Calculated properties

Within r²SCAN+rVV10, Ba2Ni2SnSbGe4 [Amm2] is found to have a formation enthalpy of -0.48 eV atom⁻¹.

In2AsBi [I-42d] was studied in HSE06 hybrid DFT, where its formation enthalpy equals -0.19 eV atom⁻¹.

Within DFT (PBEsol), the rhodium silver antimonide Rh3Ag2Sb [P-3m1] is found to have a formation enthalpy of -0.04 eV atom⁻¹.

Within DFT (PBEsol), the indium gallium germanide InGa2Ge [R-3m] is found to have a formation enthalpy of 0.11 eV atom⁻¹.

Within rev-vdW-DF2, the Ta-W-Mo compound Ta3W2Mo [P4/mmm] is found to have a formation enthalpy of -0.13 eV atom⁻¹.

ordered Ba0.5Sr0.5Mg2Cu2 [Cmmm] was studied in revTPSS (remark: doubtful: it includes the strain energy of another functional's geometry), where its formation enthalpy equals 0.03 eV atom⁻¹.

Y2CoNiSe6 [R-3] was studied in PET-OMat-S (machine-learned potential), where its formation enthalpy equals -0.93 eV atom⁻¹.

Within r2SCAN meta-GGA, the indium tin antimonide InSnSb2 [R-3m] is found to have a formation enthalpy of -0.02 eV atom⁻¹.